## c-boron nitride, carbon–oxygen complex (C_N–O_N), charge +1, spin 1/2, about C1 symmetry, nucleus: B with 1 C at 1.53 Å, 2 N at 1.53 to 1.54 Å and 1 O at 1.67 Å, 1.53 Å from the atom with the most spin
r2SCAN on HSE06 geometries results
remark: in a test radical the isotropic part was over 25% off the all-electron value
isotropic hyperfine parameter a for ¹¹B: -16.4 MHz
dipolar hyperfine coupling T of ¹¹B (A∥ = a_iso + 2T): 1.50 MHz